{"compound": "A15 Mo3Ir", "system": "cadmium incorporated on the iridium sublattice (Cd_Ir), sublattice concentration 1/8", "method": "r2SCAN", "unit-cell parameter a [Å]": 4.980, "⟨d⟩ from the doped site to its 12 NNs [Å]": 2.817, "per-atom volume change ΔV/V0 [%]": 0.756}
{"compound": "Sc2CuSe", "space_group": "P21/m", "system": "N substituting for Se, 1 in 8", "method": "r2SCAN", "unit-cell parameter a [Å]": 3.681, "b lattice parameter [Å]": 3.811, "length of lattice vector c [Å]": 10.74, "⟨d⟩ from the doped site to its 6 NNs [Å]": 2.328, "per-atom volume change ΔV/V0 [%]": -2.878}
{"compound": "MgCdHgS3", "space_group": "P3m1", "system": "copper incorporated on the mercury sublattice (Cu_Hg) (site 2 of 2), sublattice concentration 1/6", "method": "r2SCAN", "unit-cell parameter a [Å]": 4.086, "length of lattice vector c [Å]": 20.02, "⟨d⟩ from the doped site to its 4 NNs [Å]": 2.300, "per-atom volume change ΔV/V0 [%]": -2.253}
{"compound": "USbTe", "space_group": "P4/nmm", "system": "selenium incorporated on the tellurium sublattice (Se_Te), sublattice concentration 1/8", "method": "PBEsol", "unit-cell parameter a [Å]": 4.232, "length of lattice vector c [Å]": 8.775, "⟨d⟩ from the doped site to its 5 NNs [Å]": 3.028, "per-atom volume change ΔV/V0 [%]": -1.306}